Computed values

1. amorphous HfO2 with 6.7 OH per nm², reaction Si3H8 → SiH(SiH3)2* + H*, 1.19 nm² cell: HSE06-D3(BJ)//r2SCAN+rVV10 (remark: not checked against measurements; one patch of a glass that a learned potential made) energy change of reaction from isolated reactants to adsorbed products 0.05 eV